Calculated properties

formula, space group, system, method, change in cell volume [%]
Zr2Pd3AlCl2, "I-4m2, tetragonal", at 2 GPa, PBE+D3(BJ), -3.366
TiCoCu2, "P4mm, tetragonal", at 6 GPa, PBEsol, -3.145
MoVN2, "P4/mmm, tetragonal", at 10 GPa, PBEsol, -2.649
HfSn3O8, "I-42m, tetragonal", at 7.5 GPa, r2SCAN, -3.768
LaSbSc2O6, R32, at 8 GPa, r2SCAN, -4.566
GST-124, "I-4m2, tetragonal", at 2 GPa, PBE, -4.451
GeBi2Se2Te2, "I-4m2, tetragonal", at 8 GPa, PBE, -12.95
HfZr4O10, R-3m, at 9 GPa, PBE, -3.436